{"formula": "interstitial N at the metastable form of the coincidence interface of C54 TiSi2(001) with N-terminated TiN(111)", "case": "most stable interstitial site, one solute atom per 1.38 nm², matched at 7:19 surface cells, rotated by 4.2°, TiN strained by -3.1% and -3.6%, with a the shortest axis and c the longest", "xc": "r2SCAN", "remark": "not checked against measurements; an idealized interface, with no sites tried inside the TiN; the clean interface may be only metastable", "segregation energy referenced to an interstitial site in bulk TiSi2 (negative values favor segregation) [eV]": -1.80}
{"formula": "Ge-O bond breaking by H3PO4(aq) in a cluster model of germanium (GeH(GeH3)2-OH)", "case": "3 additional explicit water molecules, 1 M etchant, associative mechanism", "xc": "PBE0-D3(BJ)/SMD//B3LYP-D4", "remark": "this method missed its lab check", "G_rel of the reactant complex (RC) at 25 °C, with the infinitely separated reactants set to zero [kJ/mol]": 8.0, "ΔG(INT) vs. separated reactants (adduct, 25 °C) [kJ/mol]": 11.1, "ΔG of the product complex vs. separated reactants (25 °C) [kJ/mol]": -11.9}
{"formula": "amorphous InGaZnO4 of low density (5.53 g/cm³)", "case": "O atom (bonded to 1 Ga and 2 Zn at 1.83 to 1.88 Å), defect-free, quenched sample 4", "xc": "LAK on r²SCAN geometries", "remark": "such values missed their lab check; a learned potential made the glass", "¹⁷O QCC (C_Q) [MHz]": 3.39}
{"formula": "parallel-plate capacitor of wurtzite-type ZnO(0001) with both Pd(111) plates grounded", "case": "8-cation-layer film, fcc Pd electrodes strained to the film's lattice, monodomain, sharp interfaces", "xc": "HSE06 band edges on the r²SCAN+rVV10 line-up", "remark": "this method missed its lab check; sensitive to spin; a band edge is near the Fermi level in r2SCAN+rVV10, so carriers may spill into the film", "Schottky barrier for electrons ΦBn (P away from the contact) [eV]": 0.60, "n-type SBH (polarization into the interface) [eV]": 0.72, "EF − EV at the interface that the polarisation points away from [eV]": 1.95, "hole Schottky barrier height with polarization pointing toward the interface [eV]": 1.83}
{"formula": "In2O3 in the amorphous phase", "case": "O atom (bonded to 4 In; 2.83 Å from the defect) at an O vacancy holding two H (charge +2; as one H on metal and a hydroxyl; the missing O was bonded to 4 In; nearest metals In at 1.9 Å, In at 2.2 Å, In at 2.3 Å, In at 2.5 Å and In at 3.7 Å)", "xc": "r2SCAN", "remark": "not checked against measurements; a learned potential made the glass; without the cell's charged background, about 0.2 eV higher per unit of positive charge; with the core hole its sign may differ", "initial-state chemical shift of the O 1s binding energy from its mean in the defect-free film [eV]": 0.14, "initial-state contribution to the O 1s binding energy shift, referenced to the same atom with no defect present [eV]": 0.20}
{"formula": "gas-phase electron-impact dissociative ionization e + SiH2Br2 → SiH2Br⁺ + Br + 2e", "xc": "PBE0-D3(BJ)//ωB97X-D3(BJ)", "remark": "not checked against measurements", "0 K thermochemical threshold energy [eV]": 11.75}
{"formula": "the reaction H2O* + Cl* → HCl* + OH* on Si-terminated NbSi2(10-12)", "xc": "harmonic transition-state theory on r²SCAN+rVV10//rev-vdW-DF2", "remark": "the same calculation in rev-vdW-DF2 missed its lab check on barriers", "common logarithm of the rate constant of the forward reaction in s⁻¹ per site, at 200 °C and unit coverages": 5.8, "common logarithm of the rate constant of the forward reaction in s⁻¹ per site, at 300 °C and unit coverages": 6.7, "common logarithm of the rate constant of the forward reaction in s⁻¹ per site, at 400 °C and unit coverages": 7.4, "log₁₀(k_−1/s⁻¹), reverse step, per site with θ = 1 for each reacting adsorbate, T = 300 °C": 9.9}
{"formula": "O vacancy in the vicinity of the a-InGaZnO4/a-Al2O3 interface", "case": "2.4 Å into the amorphous InGaZnO4 from interface 1, total charge 0, reaction: the O vacancy + H2 → 2 H on its cations", "xc": "RPBE", "remark": "one path at one site in one model; the H2 is bound to the site; may include a change elsewhere in the stack; the start is hardly a minimum; the reactants have a lower arrangement; not checked against measurements", "ΔEIS vs. neutral site + H2(g) [eV]": 1.57}